formula & space group & case & functional & result \\
\hline
ZnF2(110) with one added ZnF2 unit & - & added Zn atom (originally bonded to 5 F) carrying 1 TMEDA (TMEDA = tetramethylethylenediamine), 1.65 nm² cell & r2SCAN+rVV10 & Bader charge of the Zn atom 1.35 e; sum of the Bader charges of the ligands 0.32 e; outward displacement of the Zn atom 0.96 angstrom; length of the shortest bond between Zn and a surface atom 1.87 angstrom; N$_b$(Zn–surface), remaining 2 \\
monoclinic BiSbTe$_3$ & P2/m & Zn-on-Bi substitution, atomically ordered alloy & r2SCAN+rVV10 & Bader charge on Zn for defect charge state q = -1 0.56 e \\